Calculated properties

Ge in P43212 was studied in r2SCAN + SOC (remark: The undoped crystal's own electrons and holes change the coefficient by 10 μV/K or more up to 10¹⁸ per cm³ at 600 K and up to 10¹⁹ at 900 K, and the second set's often at heavier doping and lower temperature too. Those values hang on the gap, and on giving electrons and holes the same relaxation time. r2SCAN usually makes a gap too narrow. HSE06 gives these bands a gap of 0.93 eV), where its intrinsic carrier concentration at 600 K equals 5.2e+16 per cm³ and its intrinsic carrier concentration at 900 K equals 1.2e+18 per cm³.